Calculated properties

formula & space group & method & result \\
\hline
Ba3Rh2H12 & P-3m1 & r2SCAN meta-GGA & electron effective mass in the ab plane 1.0 m_0; effective electron mass in the c direction 1.1 m_0 \\
Sr5Te4S & I4/mmm & r2SCAN+rVV10 & average net Bader charge per Sr atom 1.49 e; average net Bader charge per Te atom -1.47 e; average net Bader charge per S atom -1.56 e \\